Calculated properties

OH-terminated amorphous SiO2 (4.1 OH nm⁻²), band of the Si-O stretch of OH bonded to Si (mixed with the motion of the slab's own bonds; the 2nd highest in wavenumber of 3 such; 2 modes per cell) at the reacting site after the step O-H* + HfCl4 → O-HfCl3* + HCl, lateral cell size 1.5 nm² by rev-vdW-DF2 (remark: one small patch, and a learned potential made the glass; the product may have lower forms) => average length of the bonds undergoing the stretching vibration 1.623 Å
reaction CoCp(CO)2* → Co(cyclo[CCHCHCHCH])(CO)2* + H* on Co/Si-terminated CoSi2(110) by rev-vdW-DF2 (remark: it probably has a faster way to split) => C–H distance in the transition state, breaking bond 1.58 Å, rigid-slab imaginary frequency at the first-order saddle point, given as a positive number 1099 1/cm, net Bader charge on the adsorbate in the activated complex -1.12 e, change in forward activation energy on including zero-point energy -0.20 eV
amorphous InGaO_x (In/Ga = 1/2), O atom (bonded to 2 In and 1 Ga; 3.10 Å from the defect) at an O vacancy holding one H (charge +1; as H on metal; the missing O was bonded to 1 In and 2 Ga; nearest metals Ga at 1.7 Å, In at 2.0 Å, Ga at 2.6 Å, Ga at 3.3 Å and In at 3.4 Å) by LAK on r²SCAN geometries (remark: such values missed their lab check; a learned potential made the glass) => NQCC C_Q for ¹⁷O 4.89 MHz
amorphous Al2O3/amorphous InGaZnO4 heterostructure, O atom (bonded to 1 Zn at 1.94 Å and 3 In at 2.13 to 2.21 Å; 3.2 Å from the defect's centre; 3.0 Å into the amorphous InGaZnO4 from the interface) at an O vacancy with added N (charge -1; 0.1 Å into the amorphous InGaZnO4 from the interface) in a stack by PBEsol ΔSCF on HSE06 geometries (remark: atoms' shifts narrowly missed their lab check; one small model of the interface; includes a wider rearrangement of the stack) => O 1s core-electron binding energy shift (ΔCEBE), zeroed at the interior average of the amorphous InGaZnO4 film without the defect -0.38 eV, initial-state O 1s CLS vs. the mean line of the defect-free a-InGaZnO4 interior -0.37 eV, core-hole screening part of the oxygen 1s XPS peak shift from the mean position inside the defect-free amorphous InGaZnO4 layer -0.01 eV